Relaxed structures from a DFT study of Ga on Si's site near the interface of SiO2 on the polar faces of Al0.25Ga0.75N

They can include metastable forms and reference structures, such as a clean host or a free molecule. Learned potentials proposed many of the starting structures, and made any amorphous part.

A periodic cell (Al20Ga60H6N75O73Si32, charge +1), relaxed in HSE06:
266
Lattice="11.4786 0 0 -0.4415 11.4701 0 0.8757 -0.6175 24.9292" pbc="T T T"
N 8.495 7.163 0.472
N 2.3 8.812 0.459
N 4.616 11.04 0.599
N 9.402 4.137 0.694
N 3.292 5.691 0.731
N 0.162 6.422 0.718
N 5.42 7.905 0.697
N 6.24 4.87 0.757
N 7.776 10.289 0.847
N 1.881 0.394 0.883
N 10.367 1.116 0.947
N 7.222 1.879 0.883
N 1.031 3.37 0.866
N 10.755 9.541 0.851
N 4.13 2.671 0.972
Ga 8.028 5.392 1.246
Ga 10.291 7.69 1.232
Ga 4.091 9.275 1.22
Ga 3.743 0.823 1.326
Ga 11.152 4.676 1.348
Ga 1.92 7.008 1.276
Ga 7.217 8.482 1.306
Al 1.052 10.041 1.284
Ga 6.789 0.057 1.352
Ga 9.007 2.374 1.416
Ga 2.784 3.949 1.436
Al 5.016 6.147 1.382
Al 9.481 10.831 1.431
Al 0.589 1.631 1.47
Ga 5.907 3.147 1.508
N 8.03 5.425 3.242
N 10.267 7.691 3.215
N 4.099 9.198 3.226
N 1.095 9.954 3.208
N 6.768 0.059 3.306
N 3.72 0.826 3.298
N 0.62 1.616 3.334
N 11.162 4.664 3.295
N 4.998 6.189 3.285
N 1.964 6.984 3.265
N 7.155 8.453 3.257
N 9.437 10.765 3.309
N 8.967 2.38 3.36
N 5.903 3.178 3.422
N 2.8 3.97 3.373
Ga 1.943 0.298 3.875
Ga 10.314 1.093 3.924
Ga 4.115 2.627 3.945
Ga 1.021 3.41 3.948
Ga 9.383 4.184 3.925
Al 6.315 4.948 3.918
Al 3.254 5.722 3.912
Ga 0.156 6.454 3.876
Ga 8.508 7.193 3.892
Al 5.418 7.959 3.86
Al 2.376 8.728 3.882
Ga 10.773 9.47 3.856
Ga 7.654 10.243 3.908
Ga 4.568 10.99 3.915
Ga 7.203 1.844 3.967
N 1.925 0.305 5.827
N 6.317 4.94 5.818
N 3.22 5.723 5.821
N 5.407 7.993 5.774
N 2.391 8.7 5.816
N 10.759 9.473 5.813
N 10.305 1.076 5.865
N 7.182 1.806 5.906
N 4.102 2.614 5.89
N 0.981 3.411 5.883
N 9.43 4.182 5.877
N 0.173 6.417 5.86
N 8.514 7.211 5.852
N 7.614 10.273 5.871
N 4.587 10.974 5.885
Ga 8.972 2.365 6.45
Ga 2.768 3.922 6.446
Al 1.911 6.945 6.425
Al 4.133 9.217 6.435
Ga 1.04 9.993 6.437
Ga 9.419 10.745 6.439
Al 6.757 0.052 6.47
Ga 3.688 0.805 6.466
Ga 0.6 1.589 6.458
Ga 5.886 3.153 6.476
Al 11.169 4.661 6.453
Ga 8.069 5.429 6.511
Ga 5.002 6.215 6.486
Ga 10.292 7.704 6.459
Ga 7.165 8.473 6.484
N 11.164 4.622 8.348
N 1.905 6.915 8.345
N 6.75 0.068 8.37
N 3.654 0.839 8.434
N 0.627 1.539 8.409
N 8.966 2.349 8.376
N 5.849 3.187 8.437
N 2.794 3.874 8.387
N 10.261 7.718 8.422
N 4.165 9.187 8.353
N 1.043 10.044 8.409
N 9.424 10.725 8.386
N 8.022 5.403 8.473
N 5.048 6.209 8.486
N 7.121 8.441 8.456
Al 4.102 2.635 8.922
Ga 2.369 8.725 8.891
Al 1.924 0.32 9.004
Ga 10.291 1.062 8.962
Ga 7.195 1.87 9.004
Ga 1.017 3.347 9.025
Ga 9.396 4.125 9.02
Ga 3.271 5.636 9.007
Ga 0.094 6.406 8.951
Ga 7.64 10.24 8.987
Ga 4.555 10.992 8.992
Al 6.302 4.911 9.114
Ga 8.488 7.198 9.099
Al 5.41 7.968 9.134
Ga 10.758 9.488 9.056
N 4.067 2.667 10.772
N 2.342 8.645 10.832
N 10.28 1.072 10.877
N 9.407 4.07 10.95
N 0.141 6.409 10.909
N 7.67 10.248 10.911
N 1.944 0.323 10.958
N 7.247 1.876 10.951
N 0.976 3.259 10.98
N 3.195 5.671 10.993
N 4.518 10.973 10.993
N 6.289 4.892 11.078
Al 1.873 6.904 11.114
N 8.503 7.195 11.055
N 5.328 8.041 11.131
N 10.801 9.515 11.078
Ga 3.743 0.917 11.363
Ga 6.773 0.082 11.501
Al 0.532 1.491 11.536
Al 9.001 2.321 11.547
Ga 11.18 4.595 11.54
Ga 1.151 9.99 11.528
Ga 9.408 10.781 11.504
Ga 5.812 3.042 11.558
Ga 2.74 3.844 11.632
Ga 8.115 5.362 11.635
Al 3.925 9.287 11.643
Ga 10.304 7.687 11.713
Ga 7.191 8.512 11.691
Ga 4.952 6.183 11.765
O 5.172 2.075 13.055
O 2.714 9.67 13.093
O 11.723 0.924 13.167
H 2.764 3.769 13.159
H 10.485 7.694 13.244
O 6.953 -0.058 13.27
O 9.331 2.136 13.253
O 11.253 4.868 13.367
O 8.573 5.199 13.427
O 7.505 8.918 13.461
O 4.946 6.047 13.595
O 9.082 11.027 13.738
Si 10.303 1.049 13.923
Si 7.487 10.415 14.038
Si 9.967 5.276 14.176
Si 5.281 2.415 14.629
O 6.396 3.644 14.682
Si 3.074 9.376 14.696
O 3.479 7.828 14.768
O 4.342 10.336 14.882
Si 4.162 6.381 14.955
O 3.795 2.838 15.123
O 2.932 5.328 15.196
O 10.15 6.509 15.202
O 9.915 3.932 15.397
O 10.645 1.451 15.469
O 1.128 3.32 15.487
O 5.771 1.215 15.59
O 6.913 10.535 15.558
Si 2.68 3.827 15.736
O 7.688 6.02 15.707
Si 7.25 4.457 15.769
O 1.932 9.6 15.817
Si 5.839 -0.386 15.852
Si 11.19 2.844 16.063
O 8.717 3.609 16.127
O 5.091 6.406 16.309
Si 8.98 6.87 16.267
O 8.795 8.458 16.458
O 11.022 9.819 16.679
O 6.405 4.309 17.138
Si 1.053 9.461 17.183
O 2.885 3.78 17.315
O 4.894 10.695 17.327
Si 9.585 9.546 17.383
O 10.97 3.035 17.617
Si 5.71 5.712 17.66
O 9.388 6.254 17.697
O 8.678 10.844 17.694
O 1.11 7.985 17.904
O 1.543 10.574 18.267
Ga 9.411 3.084 18.502
O 6.898 6.448 18.502
Si 3.135 4.569 18.687
O 4.497 5.441 18.657
O 9.975 8.976 18.846
Si 5.382 -0.446 18.912
O 1.895 5.577 18.893
Si 8.402 5.965 18.965
Si 8.486 0.02 19.075
O 4.555 0.932 19.143
O 8.818 1.568 19.099
O 6.921 -0.2 19.221
Si 1.41 7.076 19.248
O 8.535 4.397 19.27
Si 1.723 -0.356 19.788
O 3.36 3.413 19.764
O 4.391 9.746 19.761
O 2.165 1.17 20.026
O 2.627 7.792 20.017
O 11.64 -0.486 20.125
Si 3.632 1.866 20.105
O 11.592 6.83 20.214
Si 10.037 9.874 20.209
O 8.902 6.784 20.253
O 8.676 10.699 20.346
Si 3.258 9.098 20.728
O 2.095 10.215 20.847
Si 10.252 7.184 21.053
O 10.287 8.775 21.341
O 4.387 1.946 21.52
O 5.783 -0.249 22.105
O 3.649 8.648 22.242
O 10.097 6.456 22.52
Si 5.256 1.168 22.617
O 5.369 4.194 23.238
O 6.149 8.624 23.186
O 11.476 4.285 23.294
O 1.575 7.292 23.253
O 6.447 1.932 23.406
O 10.217 1.916 23.381
O 8.789 4.103 23.397
O 2.767 4.679 23.353
O 7.403 6.251 23.395
O 1.549 0.854 23.524
O 8.756 8.324 23.528
Ga 6.017 10.364 23.532
O 8.201 -0.578 23.592
O 4.676 6.6 23.557
Si 2.717 8.359 23.562
O 4.122 0.66 23.739
Ga 7.028 3.709 23.736
Ga 1.211 5.553 23.694
Si 8.962 6.736 23.654
O 2.033 9.845 23.697
O 10.335 10.344 23.66
Si 10.216 3.456 23.807
Si 6.151 7.218 23.849
Ga 11.281 0.586 23.897
Si 4.213 5.061 23.858
Si 8.863 9.838 24.009
Si 2.725 -0.07 24.053
H 8.057 1.234 24.789
H 1.936 2.73 24.771
H 11.577 9.022 24.761
H 5.1 2.09 24.889

A periodic cell (Al40Ga119H12N150O146Si65, charge +1), relaxed in HSE06:
532
Lattice="11.0371 11.4701 0 -11.9201 11.4701 0 0.8757 -0.6175 24.9292" pbc="T T T"
N -2.978 7.181 0.487
N -9.171 8.834 0.463
N 2.303 8.839 0.456
N -3.422 18.654 0.482
N -6.851 11.06 0.603
N 4.621 11.067 0.599
N -2.073 4.156 0.696
N 3.297 5.716 0.732
N 0.165 6.444 0.718
N -6.051 7.929 0.7
N 5.423 7.933 0.7
N -2.512 15.632 0.697
N 2.856 17.185 0.733
N -0.275 17.916 0.723
N -5.675 16.365 0.761
N 5.801 16.362 0.754
N -1.103 1.136 0.949
N 1.038 3.392 0.864
N -0.718 9.566 0.852
N -3.691 10.314 0.85
N 7.781 10.319 0.857
N -10.033 11.883 0.887
N 1.444 11.888 0.876
N -1.548 12.608 0.943
N -4.692 13.374 0.885
N 6.785 13.373 0.881
N 0.595 14.865 0.866
N -1.16 21.032 0.857
N -7.783 14.164 0.972
N 3.694 14.164 0.965
Ga -1.181 7.714 1.235
Ga -7.38 9.296 1.227
Ga 4.094 9.302 1.222
Ga -1.624 19.183 1.24
Ga -0.322 4.697 1.346
Ga -3.446 5.409 1.25
Ga 1.924 7.033 1.274
Ga -4.254 8.507 1.311
Ga 7.221 8.51 1.312
Al -10.421 10.062 1.29
Al 1.057 10.067 1.285
Ga -8.169 12.316 1.325
Ga 3.305 12.319 1.326
Ga -3.887 16.885 1.255
Ga 1.485 18.502 1.282
Ga -2.466 2.394 1.417
Ga 2.79 3.973 1.436
Al 5.021 6.173 1.385
Al -1.99 10.855 1.439
Al 9.488 10.854 1.44
Ga -5.121 11.551 1.357
Ga 6.35 11.554 1.359
Ga -2.906 13.867 1.419
Ga 2.349 15.442 1.438
Ga -0.762 16.17 1.354
Al 4.581 17.64 1.385
Al 0.596 1.654 1.472
Al 0.152 13.125 1.468
Ga -6.007 14.641 1.512
Ga 5.469 14.64 1.508
N -3.443 5.45 3.242
N -1.203 7.721 3.216
N -7.371 9.224 3.23
N 4.108 9.227 3.225
N 1.104 9.983 3.206
N -3.882 16.922 3.248
N -1.645 19.187 3.221
N 0.662 21.449 3.212
N 0.628 1.642 3.334
N -0.309 4.69 3.292
N 5.007 6.218 3.286
N 1.973 7.013 3.261
N -4.317 8.482 3.26
N 7.162 8.481 3.262
N -2.033 10.795 3.314
N 9.445 10.79 3.315
N -5.143 11.557 3.309
N 6.333 11.556 3.31
N -8.191 12.322 3.298
N 3.286 12.325 3.297
N 0.186 13.114 3.332
N -0.75 16.161 3.299
N 4.565 17.686 3.286
N 1.531 18.481 3.269
N 2.808 3.997 3.37
N -2.944 13.878 3.362
N 8.532 13.874 3.36
N -6.009 14.676 3.425
N 5.468 14.674 3.42
N 2.367 15.468 3.373
Ga 1.03 3.437 3.947
Ga -2.087 4.21 3.925
Al 3.262 5.749 3.911
Ga 0.165 6.481 3.873
Ga -2.963 7.22 3.892
Al -6.053 7.986 3.866
Al 5.424 7.988 3.865
Al 2.385 8.758 3.882
Ga -0.695 9.5 3.86
Ga -3.816 10.271 3.914
Ga 7.661 10.272 3.916
Ga -6.902 11.017 3.919
Ga 4.574 11.018 3.921
Ga -9.968 11.794 3.879
Ga 1.509 11.797 3.879
Ga -1.595 12.593 3.93
Ga 9.882 12.59 3.928
Ga -7.798 14.124 3.949
Ga -2.528 15.682 3.932
Al -5.598 16.447 3.923
Al 5.881 16.445 3.921
Al 2.821 17.219 3.917
Ga -0.276 17.951 3.884
Ga -3.405 18.692 3.901
Al 1.944 20.225 3.889
Ga -1.139 20.967 3.865
Ga -4.708 13.342 3.971
Ga 6.768 13.341 3.971
Ga 3.682 14.125 3.951
Ga 0.589 14.907 3.953
N 3.232 5.753 5.814
N 0.185 6.449 5.85
N -2.956 7.242 5.846
N -6.061 8.022 5.778
N 5.416 8.024 5.779
N 2.404 8.735 5.812
N -0.704 9.509 5.811
N -9.984 11.803 5.827
N 1.496 11.808 5.827
N -5.594 16.441 5.822
N 5.885 16.44 5.818
N 2.79 17.224 5.824
N 1.961 20.201 5.821
N -1.149 20.972 5.817
N 0.993 3.44 5.878
N -2.039 4.211 5.873
N -3.854 10.305 5.874
N 7.622 10.303 5.876
N -6.88 11.003 5.887
N 4.598 11.005 5.888
N -1.601 12.58 5.869
N 9.874 12.575 5.865
N -4.727 13.307 5.909
N 6.748 13.305 5.907
N -7.807 14.114 5.89
N 3.672 14.117 5.892
N 0.551 14.912 5.887
N -2.479 15.683 5.882
N -0.257 17.917 5.865
N -3.396 18.712 5.859
Ga 2.778 3.954 6.449
Al -0.297 4.693 6.447
Al 1.925 6.979 6.417
Al -7.335 9.248 6.443
Al 4.142 9.25 6.445
Ga 1.056 10.027 6.446
Ga -2.047 10.778 6.443
Ga 9.429 10.774 6.446
Al 1.483 18.445 6.433
Ga 0.61 21.495 6.448
Ga 0.612 1.618 6.462
Ga -3.398 5.461 6.512
Ga 5.008 6.246 6.494
Ga -1.177 7.739 6.451
Ga -4.302 8.502 6.489
Ga 7.173 8.504 6.494
Al -5.153 11.553 6.476
Al 6.324 11.553 6.481
Ga -8.223 12.305 6.472
Ga 3.258 12.307 6.475
Ga 0.174 13.088 6.47
Ga -2.937 13.865 6.456
Ga 8.539 13.863 6.451
Ga -6.025 14.653 6.481
Ga 5.456 14.654 6.485
Ga 2.339 15.424 6.455
Al -0.739 16.162 6.461
Ga -3.842 16.93 6.518
Ga 4.574 17.714 6.495
Ga -1.617 19.206 6.47
N -0.298 4.66 8.332
N 1.925 6.955 8.323
N 1.48 18.419 8.35
N 0.641 1.57 8.406
N 2.806 3.91 8.385
N -1.207 7.763 8.4
N -7.301 9.222 8.359
N 4.177 9.224 8.361
N 1.065 10.085 8.415
N -2.041 10.765 8.385
N 9.436 10.754 8.387
N -5.16 11.572 8.374
N 6.319 11.569 8.379
N -8.255 12.343 8.434
N 3.229 12.348 8.434
N 0.205 13.042 8.419
N 8.533 13.847 8.372
N -2.941 13.852 8.381
N -6.06 14.689 8.439
N 5.423 14.693 8.442
N 2.366 15.381 8.393
N -0.743 16.126 8.354
N -1.644 19.223 8.43
N 0.614 21.55 8.416
N -3.442 5.439 8.466
N 5.054 6.241 8.491
N -4.344 8.476 8.457
N 7.131 8.473 8.464
N -3.89 16.905 8.477
N 4.624 17.711 8.492
Ga 0.111 6.454 8.927
Ga 2.381 8.754 8.903
Al -7.809 14.138 8.927
Al 3.676 14.139 8.933
Ga 1.94 20.23 8.903
Ga 1.027 3.382 9.023
Ga -2.065 4.158 9.01
Ga 3.27 5.675 9.016
Ga -3.824 10.274 8.988
Ga 7.654 10.274 8.998
Ga -6.914 11.03 9.003
Ga 4.562 11.031 9.014
Al -9.981 11.827 9.02
Al 1.511 11.83 9.03
Ga -1.612 12.567 8.969
Ga 9.862 12.563 8.963
Ga -4.713 13.373 9.011
Ga 6.765 13.373 9.014
Ga 0.591 14.852 9.034
Ga -2.513 15.628 9.025
Ga 2.847 17.142 9.02
Ga -0.331 17.911 8.96
Ga -2.968 7.232 9.102
Al -6.053 8.001 9.141
Al 5.418 8.001 9.145
Ga -0.704 9.526 9.056
Al -5.613 16.414 9.12
Al 5.883 16.415 9.13
Ga -3.419 18.701 9.104
Ga -1.149 20.997 9.075
N 2.357 8.678 10.843
N -7.841 14.175 10.77
N 3.641 14.185 10.774
N 1.913 20.152 10.841
N -2.047 4.095 10.921
N 0.146 6.477 10.852
N -3.792 10.287 10.909
N 7.689 10.277 10.918
N -1.621 12.583 10.882
N 9.85 12.571 10.868
N -0.281 17.915 10.915
N 0.986 3.295 10.969
N 3.191 5.707 11
N -2.949 7.236 11.046
N -6.948 11.012 11.001
N 4.529 11.011 11.005
N -9.956 11.836 10.97
N 1.542 11.843 10.986
N -4.661 13.38 10.958
N 6.81 13.375 10.964
N 0.55 14.769 10.988
N -2.502 15.575 10.953
N 2.777 17.185 11.006
N -6.133 8.078 11.133
N 5.337 8.069 11.141
N -0.657 9.567 11.059
N -5.628 16.394 11.084
N 5.878 16.393 11.092
Al 1.451 18.413 11.13
N -3.401 18.694 11.056
N -1.102 21.023 11.092
Al 1.867 6.942 11.152
Ga -8.156 12.434 11.403
Al 0.536 1.53 11.54
Ga -0.284 4.661 11.512
Ga 1.167 10.033 11.532
Ga -2.05 10.816 11.496
Ga 9.424 10.823 11.54
Ga -5.132 11.583 11.508
Ga 6.348 11.577 11.509
Ga 3.351 12.451 11.458
Al 0.112 12.997 11.547
Al 8.577 13.83 11.54
Ga -0.728 16.102 11.542
Ga 2.738 3.875 11.639
Al -7.538 9.324 11.642
Ga -10.307 10.035 11.56
Al -2.905 13.826 11.553
Ga -6.103 14.541 11.561
Ga 5.381 14.546 11.572
Ga 2.317 15.358 11.635
Ga -3.801 16.864 11.631
Ga -3.314 5.396 11.665
Ga -1.15 7.724 11.731
Ga -4.26 8.54 11.683
Ga 7.203 8.54 11.69
Al 3.938 9.325 11.656
Ga -1.601 19.196 11.717
Ga 4.946 6.209 11.78
Ga 4.547 17.686 11.784
O -6.758 13.527 13.041
O 4.643 13.496 13.037
O -8.786 9.732 13.092
O 2.724 9.698 13.111
O 0.233 0.941 13.159
H 2.797 3.759 13.161
O -0.088 5.127 13.248
H -0.936 7.847 13.249
O -0.188 12.43 13.175
O 8.876 13.602 13.232
H 2.335 15.289 13.163
H -1.426 19.193 13.248
O -4.948 11.438 13.275
O 6.482 11.395 13.279
O -2.58 13.635 13.258
O -2.77 5.236 13.379
O -3.955 8.944 13.448
O -0.68 16.38 13.367
O -3.367 16.685 13.427
O 7.525 8.921 13.46
O 4.913 6.043 13.609
O 4.583 17.552 13.614
O 9.078 11.041 13.71
O -2.384 11.06 13.756
Si -1.607 12.55 13.933
Si 9.857 12.55 13.938
Si -3.975 10.433 14.037
Si 7.493 10.421 14.034
Si -1.382 5.218 14.188
Si -1.972 16.774 14.172
Si 4.761 13.775 14.643
Si -6.639 13.857 14.623
O 3.244 7.681 14.712
O -7.991 7.854 14.69
Si 3.018 9.268 14.697
Si -8.414 9.399 14.688
O -5.546 15.113 14.661
O 5.961 14.878 14.81
O 4.413 10.013 14.945
O -7.149 10.361 14.885
Si 4.076 6.315 14.955
Si 3.789 17.91 14.964
O -8.13 14.205 15.136
O 3.295 14.285 15.126
O -1.281 3.987 15.228
O 2.926 5.196 15.22
O -1.371 6.531 15.171
O 2.579 16.831 15.204
O -1.799 18.012 15.193
O -2.022 15.436 15.388
O -0.854 1.438 15.476
O 5.097 12.49 15.549
O -1.256 12.97 15.473
O 0.681 14.879 15.476
O -4.566 10.515 15.551
O 6.93 10.524 15.558
O -6.092 12.682 15.584
O 1.178 3.158 15.717
Si 2.25 15.344 15.739
Si -4.699 15.944 15.744
O -4.264 17.511 15.697
Si 2.695 3.71 15.819
O -9.547 9.585 15.826
O 1.884 9.581 15.806
O -3.702 5.569 15.914
Si 5.374 10.934 15.859
Si -6.07 11.082 15.852
Si -0.401 2.917 16.019
Si -0.722 14.373 16.056
O -3.224 15.101 16.108
Si 6.701 15.532 16.101
O 5.014 6.428 16.31
O -6.35 6.581 16.335
Si -2.51 6.653 16.291
Si -2.969 18.355 16.263
O -2.821 8.248 16.521
O 8.771 8.472 16.465
O -0.552 9.656 16.647
O -0.908 21.286 16.685
O 7.716 14.474 16.776
O -5.555 15.804 17.107
Si 0.978 9.406 17.156
O 5.505 15.731 17.181
Si 0.602 20.932 17.188
O -6.582 10.708 17.328
O 2.407 15.333 17.322
O 3.054 3.739 17.373
Si -1.988 9.365 17.366
Si 9.565 9.568 17.374
O 4.93 10.586 17.362
O -0.841 3.024 17.585
Si 5.682 5.738 17.644
O -0.949 14.573 17.607
O -1.993 6.181 17.749
O -2.868 10.694 17.664
O 8.66 10.873 17.665
Si 5.177 17.234 17.68
O -2.544 17.726 17.683
O 1.104 7.954 17.91
O 0.651 19.457 17.912
Si -2.389 2.982 18.112
O 1.441 10.559 18.218
O -9.944 10.573 18.275
O -4.545 6.278 18.522
O 6.894 6.468 18.462
Ga -2.527 14.549 18.459
Si 3.182 4.574 18.727
O 4.526 5.475 18.712
Si 2.659 16.102 18.705
O 3.925 17.115 18.683
O 1.919 5.563 18.886
Si -3.023 5.799 18.939
O -1.547 8.878 18.851
Si -6.54 11.044 18.912
Si 4.952 11.021 18.916
Si -3.539 17.424 18.941
O -1.995 20.485 18.852
Si -3.434 11.439 19.018
Si 8.043 11.567 19.02
O -3.024 12.969 18.971
O 8.429 13.118 18.971
O 1.371 17.041 18.977
O -2.863 4.193 19.087
O 4.062 12.367 19.103
O -5.006 11.319 19.221
O 6.475 11.408 19.204
O -7.377 12.415 19.152
O -3.426 15.848 19.231
Si 1.425 7.058 19.251
Si 0.938 18.57 19.273
Si 1.25 11.099 19.748
O 2.946 14.893 19.723
O 3.377 3.442 19.838
O 4.458 9.742 19.797
O -7.078 9.757 19.76
Si -10.195 11.132 19.791
O 2.155 1.194 20.018
O 2.648 7.796 20.001
O 1.678 12.642 19.967
O 2.161 19.294 20.027
O -0.291 10.894 20.149
Si -8.295 13.349 20.12
Si 3.157 13.33 20.056
O 0.151 6.817 20.249
Si -1.476 9.805 20.189
Si 9.999 9.923 20.205
O 11.21 10.974 20.152
O -3.046 18.228 20.242
O -0.364 18.387 20.241
O -2.534 6.523 20.289
O -2.817 10.669 20.309
O 8.679 10.824 20.311
Si -8.217 9.12 20.729
Si 3.278 9.102 20.713
O 2.13 10.237 20.786
O -9.358 10.258 20.856
Si -1.225 7.1 21.055
Si -1.725 18.692 21.053
O -1.292 8.694 21.325
O -1.764 20.283 21.344
O -7.539 13.405 21.537
O 3.914 13.393 21.478
O -6.123 11.23 22.114
O 5.343 11.235 22.101
O -7.825 8.666 22.244
O 3.641 8.661 22.238
O -1.846 17.96 22.522
O -1.356 6.448 22.565
Si -6.655 12.644 22.626
Si 4.799 12.653 22.59
O 5.369 4.209 23.242
O -5.316 8.639 23.182
O 6.141 8.65 23.188
O 4.928 15.688 23.234
O 0.013 4.279 23.304
O 1.57 7.314 23.26
O -0.448 15.788 23.294
O 1.137 18.785 23.259
O -1.263 1.921 23.395
O -2.688 4.105 23.397
O 2.769 4.705 23.356
O -4.065 6.265 23.405
O 7.398 6.27 23.403
O -5.466 13.42 23.41
O -1.697 13.412 23.383
O 5.991 13.427 23.374
O -3.131 15.594 23.401
O 2.329 16.174 23.357
O 1.56 0.871 23.526
O -2.717 8.336 23.549
Ga -5.448 10.375 23.54
Ga 6.02 10.391 23.534
O 1.107 12.35 23.522
O 4.679 6.62 23.559
O 8.736 8.344 23.56
Si 2.712 8.382 23.558
O -1.135 10.36 23.644
O -3.707 10.91 23.595
O 7.766 10.915 23.591
O 4.242 18.093 23.563
Si 2.282 19.849 23.564
Ga 1.207 5.571 23.692
Si -2.505 6.751 23.672
O -9.442 9.863 23.7
O 2.031 9.871 23.684
O 10.341 10.356 23.667
O 3.678 12.156 23.728
Ga -4.891 15.2 23.741
Ga 6.586 15.194 23.731
Ga 0.773 17.047 23.698
Si -2.966 18.228 23.668
Si -1.26 3.464 23.808
O -7.783 12.135 23.755
Si -1.702 14.951 23.811
Ga -0.186 0.599 23.899
Si 4.216 5.083 23.86
Si -5.316 7.236 23.853
Si 6.15 7.245 23.853
Ga -0.639 12.073 23.892
Si 3.776 16.555 23.861
Si -2.604 9.855 24.011
Si 8.866 9.862 24.02
Si 2.283 11.424 24.047
Si -9.187 11.416 24.058
H 1.942 2.753 24.77
H 0.103 9.047 24.762
H -3.858 12.73 24.791
H 7.626 12.725 24.787
H 1.5 14.227 24.772
H -0.338 20.515 24.768
H -6.811 13.585 24.89
H 4.661 13.58 24.881
